First-principles data

| Crystal | Space group | Theory | Result |
|---|---|---|---|
| La8IrSe4S3 | R-3m | r2SCAN+rVV10 | V_zz at the S nucleus -1.16 ×10²¹ V/m²; asymmetry parameter of the electric field gradient at S 0.49; absolute value of eQV_zz/h at the sulfur nucleus 1.94 MHz; highest zero-field quadrupole resonance frequency of the S nuclei 1.01 MHz |
| monoclinic Ba₆Bi₃Sb | P2₁/c | r2SCAN+rVV10 | V_zz at the Sb nucleus 8.45 ×10²¹ V/m²; asymmetry parameter of the electric field gradient at Sb 0.39; absolute value of eQV_zz/h at the antimony nucleus 111 MHz; highest zero-field quadrupole resonance frequency of the Sb nuclei 32.3 MHz |
| monoclinic KPbHgCl₅ | C2/c | r2SCAN+rVV10 | V_zz at the K nucleus 1.86 ×10²¹ V/m²; asymmetry parameter of the electric field gradient at K 0.09; absolute value of eQV_zz/h at the potassium nucleus 2.72 MHz; highest zero-field quadrupole resonance frequency of the K nuclei 1.36 MHz; V_zz at the Pb nucleus -17.6 ×10²¹ V/m²; asymmetry parameter of the electric field gradient at Pb 0.13 |
| NaTlTeBr6 | P-31c | r2SCAN+rVV10 | V_zz at the Te nucleus 0.84 ×10²¹ V/m²; asymmetry parameter of the electric field gradient at Te 0.00; V_zz at the Br nucleus 38.9 ×10²¹ V/m²; asymmetry parameter of the electric field gradient at Br 0.20; absolute value of eQV_zz/h at the bromine nucleus 290 MHz; highest zero-field quadrupole resonance frequency of the Br nuclei 146 MHz |
| triclinic Ac₂AsO₂ | P1̄ | r²SCAN | V_zz at the As nucleus 33.1 ×10²¹ V/m²; asymmetry parameter of the electric field gradient at As 0.05; absolute value of eQV_zz/h at the arsenic nucleus 249 MHz; highest zero-field quadrupole resonance frequency of the As nuclei 125 MHz |
| rhombohedral K₄SnCl₆ | R3̄c | r2SCAN+rVV10 | V_zz at the Sn nucleus -0.70 ×10²¹ V/m²; asymmetry parameter of the electric field gradient at Sn 0.00; V_zz at the Cl nucleus 4.32 ×10²¹ V/m²; asymmetry parameter of the electric field gradient at Cl 0.30; absolute value of eQV_zz/h at the chlorine nucleus 8.54 MHz; highest zero-field quadrupole resonance frequency of the Cl nuclei 4.33 MHz |
| trigonal MgZrPd₂Ga₂ | P3̄m1 | r²SCAN | V_zz at the Mg nucleus -1.10 ×10²¹ V/m²; asymmetry parameter of the electric field gradient at Mg 0.00; absolute value of eQV_zz/h at the magnesium nucleus 5.31 MHz; highest zero-field quadrupole resonance frequency of the Mg nuclei 1.59 MHz; V_zz at the Zr nucleus -3.42 ×10²¹ V/m²; asymmetry parameter of the electric field gradient at Zr 0.00 |
| monoclinic Sr₃Sn₂Bi₄ | C2/c | r2SCAN+rVV10 | V_zz at the Sn nucleus 11.2 ×10²¹ V/m²; asymmetry parameter of the electric field gradient at Sn 0.97 |
| VCr3 | Cmcm | r²SCAN | V_zz at the V nucleus 0.21 ×10²¹ V/m²; asymmetry parameter of the electric field gradient at V 0.46; absolute value of eQV_zz/h at the vanadium nucleus 0.260 MHz; highest zero-field quadrupole resonance frequency of the V nuclei 0.055 MHz |
| tetragonal Y₂CoZn | P4/mmm | r²SCAN | V_zz at the Zn nucleus -1.92 ×10²¹ V/m²; asymmetry parameter of the electric field gradient at Zn 0.00; absolute value of eQV_zz/h at the zinc nucleus 5.65 MHz; highest zero-field quadrupole resonance frequency of the Zn nuclei 1.70 MHz |
| YNi4B | P6/mmm | r²SCAN | V_zz at the B nucleus -0.55 ×10²¹ V/m²; asymmetry parameter of the electric field gradient at B 0.00; absolute value of eQV_zz/h at the boron nucleus 0.540 MHz; highest zero-field quadrupole resonance frequency of the B nuclei 0.270 MHz |
| orthorhombic Y₅ZrRh₆ | Immm | r²SCAN | V_zz at the Zr nucleus 0.49 ×10²¹ V/m²; asymmetry parameter of the electric field gradient at Zr 0.36; absolute value of eQV_zz/h at the zirconium nucleus 2.10 MHz; highest zero-field quadrupole resonance frequency of the Zr nuclei 0.614 MHz |
| monoclinic K₂WO₂(P₂O₇) | C2/c | r²SCAN | V_zz at the W nucleus 22.2 ×10²¹ V/m²; asymmetry parameter of the electric field gradient at W 0.77 |
| orthorhombic MnFeAl | Pnma | r²SCAN | V_zz at the Al nucleus 1.21 ×10²¹ V/m²; asymmetry parameter of the electric field gradient at Al 0.75; absolute value of eQV_zz/h at the aluminum nucleus 4.29 MHz; highest zero-field quadrupole resonance frequency of the Al nuclei 1.18 MHz |
| monoclinic Ag₂In₂Se₃S | C2 | r2SCAN+rVV10 | V_zz at the Ag nucleus 6.98 ×10²¹ V/m²; asymmetry parameter of the electric field gradient at Ag 0.80; V_zz at the In nucleus 1.76 ×10²¹ V/m²; asymmetry parameter of the electric field gradient at In 0.16; absolute value of eQV_zz/h at the indium nucleus 32.9 MHz; highest zero-field quadrupole resonance frequency of the In nuclei 5.47 MHz |
| tetragonal Ti₄MoRh₃ | I4/mmm | r²SCAN | V_zz at the Ti nucleus 0.30 ×10²¹ V/m²; asymmetry parameter of the electric field gradient at Ti 0.40; absolute value of eQV_zz/h at the titanium nucleus 1.77 MHz; highest zero-field quadrupole resonance frequency of the Ti nuclei 0.372 MHz; V_zz at the Mo nucleus 0.86 ×10²¹ V/m²; asymmetry parameter of the electric field gradient at Mo 0.00 |